DFT results

BLYP+D3(BJ) run on BeCd3S4 in P-43m, +1% biaxial strain in the (001) plane, other dimensions held finished: lowest optical phonon at the zone centre (negative if imaginary) = 53.08 cm⁻¹, mean electronic relative permittivity = 5.996, long-wavelength refractive index (mean over directions) = 2.449, birefringence (extraordinary less ordinary index) = -0.007
r2SCAN+rVV10 run on PbZnS2 in Pmn21, external pressure of 1 GPa finished: volume = 24 Å³ per atom
GGA-PBEsol run on MgZnSe2 in P-4m2, external pressure of 1 GPa finished: volume = 24 Å³ per atom
r²SCAN run on KCuCl2 in I-42d finished: formation energy = -1.4 eV per atom
WC run on Zr2Ti2PbSb in I4mm finished: volume = 21 Å³ per atom
GFN1-xTB (tight binding) run on boron monophosphide (BP) in P-6m2, -3% [1-100] uniaxial strain, lateral dimensions fixed finished: lowest optical phonon at the zone centre (negative if imaginary) = -290.9 cm⁻¹
SevenNet-l3i5 (machine-learned potential) run on Cd2OS in P3m1, at 0.5 GPa (remark: without LO-TO splitting) finished: highest zone-center phonon = 376 cm⁻¹
GGA-PBEsol run on MgZn4STe4 in I-4 finished: formation energy = -0.5 eV per atom
PET-MAD-S 1.6 (machine-learned potential) run on W2MoAl in Ama2 finished: lowest optical phonon at the zone centre (negative if imaginary) = 114.2 cm⁻¹
optB88-vdW run on ScSnSbTe4 in R3m, +2% [0001] uniaxial strain finished: energy relative to the unstrained cell = 1.583 meV/atom, uniaxial stress, positive in tension = 0.777 GPa
r²SCAN run on Rb2PdF3I in Amm2 finished: density = 4.641 g/cm³, mean distance to the nearest neighbour = 2.325 Å, lattice constant a = 3.958 Å, lattice constant b = 10.61 Å, lattice constant c = 7.860 Å, mean distance from the I site to its first shell of neighbours = 2.560 Å
r2SCAN+D3(BJ) run on BaIn2O4 in Fd-3m finished: electron effective mass = 0.31 electron masses